formula  space group  method  net magnetization [μB/atom]
MgTiVO4  P4122  r²SCAN  0.00